Calculated properties

compound & case & theory & remark & Ta 4f7/2 binding energy shift relative to the substrate peak [eV] \\
\hline
clean (100) facet of the cubic polymorph of TaN (distorted structure) & surface Ta atom (bonded to 5 N, and to I of the adsorbate; 0.5 Å below the adsorbate-free surface's top heavy atom; one of 4 alike) beside intact adsorbed HfI4, coverage 0.65 per nm² & PBEsol ΔSCF on r2SCAN+rVV10 geometries & its lab check passed, but had no case like this; the thin slab distorts; the surface is metastable, as it has a lower form; the slab is probably too thin, so it may be 0.4 eV off & -0.21 \\